Formula, Space group, System, expt., Functional, Remark, Result
B4 N1 P3, Pm3̄m, -, -, MACE-MPA-0 (machine-learned potential), -, incompressibility 171 GPa
iron monoboride(001), Cmcm, 8.9 Å film, -, DFT-LDA, doubtful: it includes the strain energy of another functional's geometry, E_surf 3.72 J m⁻²
Mo1 N2 Ta1, P3̄m1, "neutral nitrogen vacancy (site 2 of 2), 32-atom cell, from the pure elements", -, PET-OMat-S (machine-learned potential), -, E_form 2.35 eV
Ba3 O9 Ti2 Zr1, Amm2, "phosphorus atom occupying an oxygen lattice site (next to 2 Ti), 5.56% P", -, DFT (PBE), doubtful, computed max. energy gap near EF 1.209 eV
ordered PtGe₀.₅Si₀.₅, Pmc2₁, "neutral platinum vacancy (next to 4 Ge, 4 Pt and 2 Si), 32-atom cell, from the pure elements", -, r2SCAN meta-GGA, doubtful: it includes the strain energy of another functional's geometry, E_form 1.10 eV
CaCrO4, I41/amd, "(110) surface, 7.8 Å film", -, PET-OMAD-S (machine-learned potential), -, E_surf 0.46 J m⁻²
CdI2-type FeBr2, P-3m1, "sheet, 1 layer", -, r²SCAN+rVV10, -, cleaving energy 0.22 J m⁻²
ordered Hf₀.₂₅Ti₀.₇₅Si₂, Amm2, "neutral silicon vacancy (next to 2 Hf, 4 Si and 2 Ti), 36-atom cell", -, vdW-DF-C09, -, "near-Fermi-level density of states (DOS, window half-width ≈ 0.4 eV) 0.298 states/eV per atom"
wurtzite indium(III) antimonide(112̄0), -, 6.9 Å film, -, DFT (PBE), -, E_surf 0.32 J m⁻²
B1 Sn2 Ti6, P6̄2m, "aluminum atom occupying a tin lattice site, 1 in 6", -, SevenNet-l3i5 (machine-learned potential), -, substitution energy 0.22 eV
C3 Ga2 N6, R3̄c, -, -, PBE+D4, doubtful: it includes the strain energy of another functional's geometry, E_form -0.06 eV per atom
cubic GeTe, Fm-3m, -, "a = 6.009 Å (NaCl type, high-temperature cubic phase, above about 720 K), density 6.19 g/cm³ (β, cubic)", DFT (PBEsol), -, unit-cell edge length a 5.905 Å; crystal density 6.461 g cm⁻³; mean NN distance 2.952 Å; minimum interatomic distance 2.952 Å